Computed values

| Crystal | Space group | System | Method | Remark | E_rel (reference: C2 ordering, 50% unlike pairs) [meV per atom] |
|---|---|---|---|---|---|
| Hg₂Ge₂PAs₃ | C2 | C2 ordered phase, 42% dissimilar pairs | mBEEF | doubtful: it includes the strain energy of another functional's geometry | 3.448 |
| Ag₂B₂SSe₃ | P1 | P1 ordered phase, 42% dissimilar pairs | PET-OMat-S (machine-learned potential) | - | 2.299 |